Cl7Cs2P in Fm-3m, no. 225 by r2SCAN+rVV10 shifted to the HSE06 gap → direct absorption at 589 nm 0.00 per μm, efficiency of an ideal solar cell 0.5 μm thick by direct absorption 11.6 %